Ba2LuS3Br in P4/nmm | r2SCAN+rVV10 | electron density-of-states effective mass: 0.88 m₀ | N_C (300 K): 2.1e+19 cm^-3 | gap to the next-higher conduction band: 0.01 eV | m_h*: 1.0 m₀ | m_dh*: 2.3 m₀ | effective valence band density of states (300 K): 8.5e+19 cm^-3